First-principles data

L12 CrPt3 (Pm-3m), Pd atom occupying a Pt lattice site, 1 in 24 by GGA-PBEsol => substitution energy E_sub 0.2 eV
MgCu2SiS4 (I-42m), Ga atom occupying a Si lattice site, 1 in 4 by r²SCAN => calculated largest gap near EF 2.105 eV, calculated energy of the lowest unoccupied state relative to the highest occupied state 0.000 eV; vs measured: undoped MgCu2SiS4 (orthorhombic, Pmn21): band gap = 3.2 eV
zinc-blende CdS (F-43m), Si substituting for S, 1 in 16 by r²SCAN => unit-cell edge length a 5.904 angstrom, doped-site bond distance d_avg, averaged over the 4 nearest neighbours 2.596 angstrom, volumetric strain based on volume per atom 0.857 %
Ag3ZnIn8 (Pm-3m), (111) slab, 7.5 Å film by HSE06 => vacuum work function 3.9 eV
MgLa2N2 (I4/mmm) by GGA-PBEsol => volume per atom 19 Å³/atom
Ag4SiCO6 (Pm) by r²SCAN (remark: doubtful: the cell and its end members may not have kept one structure) => mixing energy relative to Ag2CO3 and Ag2SiO3 in the P21/m structure 3.668 meV per atom
K2Na3AuO4 (C2/m), neutral K vacancy, 30-atom cell, from the pure elements by vdW-DF2 (remark: doubtful: it includes the strain energy of another functional's geometry) => defect formation energy 2.3 eV
HgIn4As4Se (R3m) by HSE06 => calculated band gap 0.3 eV
Lu4HfN4 (I4/m) by PET-OMat-S (machine-learned potential) => elastic stiffness c44 106.8 GPa, highest Γ-point phonon frequency of the simulation cell 514.5 cm⁻¹, Voigt-Reuss-Hill Poisson ratio ν_VRH 0.203, longitudinal wave velocity of the polycrystalline aggregate 4.951 km s⁻¹, polycrystalline shear wave velocity 3.023 km s⁻¹, elastic-constant Debye temperature TD 406.9 K
FeIr5In4 (P4/mmm), (101) slab, 11.9 Å film by GGA-PBEsol => vacuum work function 4.4 eV
Ti4V2PdAu (Pm) by r²SCAN => volume per atom 15 Å³/atom
Sc5GeS5 (C2/m), N substituting for S (site 2 of 3), 1 in 20 by HSE12s => density of states N(E) averaged over approximately EF ± 0.4 eV 0.162 states/eV per atom